Calculated properties

## aqueous [Bi(C2H3N3)2(H2O)6]³⁺, square antiprismatic, singlet, ligand bound by 2 ring N, protonated at ring N ×2; ligand, in any protonation state: 1,2,4-triazole
ωB97M-V/SMD//B3LYP-D4 with no outer waters results
IAO partial charge of Bi: 1.76 e
mean intrinsic atomic orbital charge per 1,2,4-triazole ligand: 0.30 e
mean q_IAO per H₂O ligand: 0.11 e
IAO charge on the most positive H: 0.429 e